{"compound": "CaGe₃Te₄", "space_group": "Pm3̄m, cubic", "method": "r²SCAN+rVV10", "hole effective mass in the heaviest direction [mₑ]": 0.07, "splitting between the top two valence bands at the VBM [eV]": 0.00, "minimum energy separation to the next conduction band for states near the CBM [eV]": 0.00, "minimum splitting between the top two valence bands near the VBM [eV]": 0.00, "average effective mass of the heavier carrier [mₑ]": 0.18}
{"compound": "Rb2Zr2O5", "space_group": "C2/m", "method": "r2SCAN", "hole effective mass in the heaviest direction [mₑ]": 34.96, "splitting between the top two valence bands at the VBM [eV]": 0.16, "minimum energy separation to the next conduction band for states near the CBM [eV]": 0.68, "minimum splitting between the top two valence bands near the VBM [eV]": 0.06}
{"compound": "Zn₂P₂Se₆", "space_group": "P3̄1m, trigonal", "method": "r2SCAN", "hole effective mass in the heaviest direction [mₑ]": 1.64, "splitting between the top two valence bands at the VBM [eV]": 0.77, "minimum energy separation to the next conduction band for states near the CBM [eV]": 0.92, "minimum splitting between the top two valence bands near the VBM [eV]": 0.49, "r²SCAN mean in-plane hole mass [mₑ]": 0.42}
{"compound": "LiPbAs", "space_group": "P6₃mc, hexagonal", "method": "r2SCAN", "hole effective mass in the heaviest direction [mₑ]": 1.70, "density of states effective mass of holes m_dh [mₑ]": 2.00, "splitting between the top two valence bands at the VBM [eV]": 0.70, "minimum splitting between the top two valence bands near the VBM [eV]": 0.37, "hole Fermi surface complexity factor": 9.0}
{"compound": "CaBe₂P₂", "space_group": "P3̄m1, trigonal", "method": "r2SCAN", "hole effective mass in the heaviest direction [mₑ]": 0.63, "splitting between the top two valence bands at the VBM [eV]": 0.00, "minimum energy separation to the next conduction band for states near the CBM [eV]": 1.01, "minimum splitting between the top two valence bands near the VBM [eV]": 0.00, "energy of the lowest opposite-spin conduction state above the conduction band minimum [eV]": 0.00, "magnitude of the exchange splitting of the valence band edge [eV]": 0.00}
{"compound": "K₂ZrV₂O₈", "space_group": "P3̄, trigonal", "method": "r2SCAN", "hole effective mass in the heaviest direction [mₑ]": 12.17, "splitting between the top two valence bands at the VBM [eV]": 0.19, "minimum energy separation to the next conduction band for states near the CBM [eV]": 0.00, "minimum splitting between the top two valence bands near the VBM [eV]": 0.00}
{"compound": "PbV2O6", "space_group": "R3m", "method": "r2SCAN", "hole effective mass in the heaviest direction [mₑ]": 3.03, "splitting between the top two valence bands at the VBM [eV]": 0.71, "minimum energy separation to the next conduction band for states near the CBM [eV]": 0.09, "minimum splitting between the top two valence bands near the VBM [eV]": 0.14, "electron Fermi surface complexity factor": 5.1}
{"compound": "beta-BiI", "method": "r2SCAN", "hole effective mass in the heaviest direction [mₑ]": 13.69, "splitting between the top two valence bands at the VBM [eV]": 0.56, "minimum energy separation to the next conduction band for states near the CBM [eV]": 0.34, "minimum splitting between the top two valence bands near the VBM [eV]": 0.41, "limited electron density-of-states effective mass (r2SCAN) [mₑ]": 0.35}
{"compound": "LiCrTe₂", "space_group": "P3̄m1, trigonal", "method": "r²SCAN+rVV10", "hole effective mass in the heaviest direction [mₑ]": 1.18, "splitting between the top two valence bands at the VBM [eV]": 0.26, "minimum energy separation to the next conduction band for states near the CBM [eV]": 0.18, "minimum splitting between the top two valence bands near the VBM [eV]": 0.00}
{"compound": "TlCrO₃", "space_group": "Pnma, orthorhombic", "method": "r2SCAN", "hole effective mass in the heaviest direction [mₑ]": 8.07, "splitting between the top two valence bands at the VBM [eV]": 0.06, "minimum energy separation to the next conduction band for states near the CBM [eV]": 1.65, "minimum splitting between the top two valence bands near the VBM [eV]": 0.00, "energy of the lowest opposite-spin conduction state above the conduction band minimum [eV]": 0.00, "magnitude of the exchange splitting of the valence band edge [eV]": 0.00}
{"compound": "BiTeBr", "space_group": "P3m1", "method": "r²SCAN+rVV10", "hole effective mass in the heaviest direction [mₑ]": 0.93, "splitting between the top two valence bands at the VBM [eV]": 0.67, "minimum energy separation to the next conduction band for states near the CBM [eV]": 0.78, "minimum splitting between the top two valence bands near the VBM [eV]": 0.56, "mean valence-band hole mass parallel to the layers [mₑ]": 0.93}
{"compound": "MgP₄", "space_group": "P2₁/c, monoclinic", "method": "r2SCAN", "hole effective mass in the heaviest direction [mₑ]": 1.06, "splitting between the top two valence bands at the VBM [eV]": 0.59, "minimum energy separation to the next conduction band for states near the CBM [eV]": 0.69, "minimum splitting between the top two valence bands near the VBM [eV]": 0.50, "energy of the lowest opposite-spin conduction state above the conduction band minimum [eV]": 0.00, "magnitude of the exchange splitting of the valence band edge [eV]": 0.00}
{"compound": "wurtzite-derived Zn₃MoN₄", "method": "r2SCAN", "hole effective mass in the heaviest direction [mₑ]": 2.02, "splitting between the top two valence bands at the VBM [eV]": 0.46, "minimum energy separation to the next conduction band for states near the CBM [eV]": 0.00, "minimum splitting between the top two valence bands near the VBM [eV]": 0.39}
{"compound": "TlAgS", "space_group": "Pnma", "method": "r2SCAN", "hole effective mass in the heaviest direction [mₑ]": 3.87, "splitting between the top two valence bands at the VBM [eV]": 0.13, "minimum energy separation to the next conduction band for states near the CBM [eV]": 0.52, "minimum splitting between the top two valence bands near the VBM [eV]": 0.06}
{"compound": "Cs₂SbI₅", "space_group": "P4/mmm, tetragonal", "method": "r2SCAN", "hole effective mass in the heaviest direction [mₑ]": 0.957, "splitting between the top two valence bands at the VBM [eV]": 1.25}
{"compound": "SnGeSe₂", "space_group": "Pmc2₁, orthorhombic", "method": "r²SCAN+rVV10", "hole effective mass in the heaviest direction [mₑ]": 0.65, "splitting between the top two valence bands at the VBM [eV]": 0.37, "minimum energy separation to the next conduction band for states near the CBM [eV]": 0.31, "minimum splitting between the top two valence bands near the VBM [eV]": 0.09, "energy of the lowest opposite-spin conduction state above the conduction band minimum [eV]": 0.00, "magnitude of the exchange splitting of the valence band edge [eV]": 0.00}
{"compound": "Li₅CdO₃", "space_group": "P2/m, monoclinic", "method": "a calculation of effective masses (r²SCAN on HSE06's structure, without spin-orbit coupling)", "hole effective mass in the heaviest direction [mₑ]": 31.73, "splitting between the top two valence bands at the VBM [eV]": 2.36, "minimum energy separation to the next conduction band for states near the CBM [eV]": 1.27, "minimum splitting between the top two valence bands near the VBM [eV]": 2.26, "energy of the lowest opposite-spin conduction state above the conduction band minimum [eV]": 0.00, "magnitude of the exchange splitting of the valence band edge [eV]": 0.00}
{"compound": "Mn₃SeS₂", "space_group": "P6₃/mmc, hexagonal", "method": "r²SCAN+rVV10", "hole effective mass in the heaviest direction [mₑ]": 0.71, "splitting between the top two valence bands at the VBM [eV]": 0.00, "minimum energy separation to the next conduction band for states near the CBM [eV]": 0.00, "minimum splitting between the top two valence bands near the VBM [eV]": 0.00}
{"compound": "InGaS3", "space_group": "Cmc21", "method": "r²SCAN+rVV10", "hole effective mass in the heaviest direction [mₑ]": 2.56, "splitting between the top two valence bands at the VBM [eV]": 0.51, "minimum energy separation to the next conduction band for states near the CBM [eV]": 0.52, "minimum splitting between the top two valence bands near the VBM [eV]": 0.02, "mean valence-band hole mass parallel to the layers [mₑ]": 1.56}
{"compound": "RbBaP", "space_group": "F4̄3m, cubic", "method": "r²SCAN+rVV10", "hole effective mass in the heaviest direction [mₑ]": 1.64, "splitting between the top two valence bands at the VBM [eV]": 0.00, "minimum energy separation to the next conduction band for states near the CBM [eV]": 1.09, "minimum splitting between the top two valence bands near the VBM [eV]": 0.00, "hole Fermi surface complexity factor": 9.2}
{"compound": "chalcopyrite ZnGeN₂", "method": "r2SCAN", "hole effective mass in the heaviest direction [mₑ]": 1.07, "splitting between the top two valence bands at the VBM [eV]": 0.17, "minimum energy separation to the next conduction band for states near the CBM [eV]": 1.55, "minimum splitting between the top two valence bands near the VBM [eV]": 0.09}
{"compound": "FeAuSe₂", "space_group": "I4̄2d, tetragonal", "method": "r2SCAN", "hole effective mass in the heaviest direction [mₑ]": 0.89, "splitting between the top two valence bands at the VBM [eV]": 0.11, "minimum energy separation to the next conduction band for states near the CBM [eV]": 0.10, "minimum splitting between the top two valence bands near the VBM [eV]": 0.03}
{"compound": "Tl₂SiS₃", "space_group": "P1̄, triclinic", "method": "r2SCAN", "hole effective mass in the heaviest direction [mₑ]": 3.23, "splitting between the top two valence bands at the VBM [eV]": 0.16, "minimum energy separation to the next conduction band for states near the CBM [eV]": 0.30, "minimum splitting between the top two valence bands near the VBM [eV]": 0.02}
{"compound": "Ag₃AuBr₄", "space_group": "P4̄2m, tetragonal", "method": "r2SCAN", "hole effective mass in the heaviest direction [mₑ]": 1.26, "splitting between the top two valence bands at the VBM [eV]": 0.00, "minimum energy separation to the next conduction band for states near the CBM [eV]": 2.82, "minimum splitting between the top two valence bands near the VBM [eV]": 0.00, "mean in-plane m_e* (r²SCAN) [mₑ]": 0.23}
{"compound": "Li4CuCl5", "space_group": "R3m", "method": "r²SCAN+rVV10", "remark": "or more", "hole effective mass in the heaviest direction [mₑ]": 50}
{"compound": "SnS₂", "space_group": "R3̄m, rhombohedral", "method": "r²SCAN+rVV10", "hole effective mass in the heaviest direction [mₑ]": 3.80, "splitting between the top two valence bands at the VBM [eV]": 0.36, "minimum energy separation to the next conduction band for states near the CBM [eV]": 0.00, "minimum splitting between the top two valence bands near the VBM [eV]": 0.00}
{"compound": "InPS₄", "space_group": "I4̄, tetragonal", "method": "r2SCAN", "hole effective mass in the heaviest direction [mₑ]": 1.24, "splitting between the top two valence bands at the VBM [eV]": 0.57, "minimum vertical separation between the two lowest conduction bands near the CBM [eV]": 0.34, "minimum splitting between the top two valence bands near the VBM [eV]": 0.40}
{"compound": "BeGeN₂", "space_group": "P4̄m2, tetragonal", "method": "r2SCAN", "hole effective mass in the heaviest direction [mₑ]": 0.93, "splitting between the top two valence bands at the VBM [eV]": 0.11, "minimum energy separation to the next conduction band for states near the CBM [eV]": 0.13, "minimum splitting between the top two valence bands near the VBM [eV]": 0.06}
{"compound": "Bi₂CdS₄", "space_group": "C2/m, monoclinic", "method": "r²SCAN+D4", "hole effective mass in the heaviest direction [mₑ]": 3.72, "splitting between the top two valence bands at the VBM [eV]": 0.25, "hole Fermi surface complexity factor": 4.2}
{"compound": "NaTlCr₂O₈", "space_group": "I4̄, tetragonal", "method": "r2SCAN", "hole effective mass in the heaviest direction [mₑ]": 4.21, "density of states effective mass of holes m_dh [mₑ]": 7.56, "splitting between the top two valence bands at the VBM [eV]": 0.37, "minimum splitting between the top two valence bands near the VBM [eV]": 0.05}
{"compound": "AgI", "space_group": "Cmcm, orthorhombic", "method": "r2SCAN", "hole effective mass in the heaviest direction [mₑ]": 2.63, "density of states effective mass of holes m_dh [mₑ]": 0.71, "splitting between the top two valence bands at the VBM [eV]": 0.49, "minimum splitting between the top two valence bands near the VBM [eV]": 0.36}
{"compound": "TlF", "space_group": "P4/nmm, tetragonal", "method": "r²SCAN+rVV10", "hole effective mass in the heaviest direction [mₑ]": 2.36, "splitting between the top two valence bands at the VBM [eV]": 1.46, "minimum energy separation to the next conduction band for states near the CBM [eV]": 0.43, "minimum splitting between the top two valence bands near the VBM [eV]": 1.02, "average effective mass of the heavier carrier [mₑ]": 2.05, "ratio of the larger to the smaller of the average electron and hole effective masses": 5.71}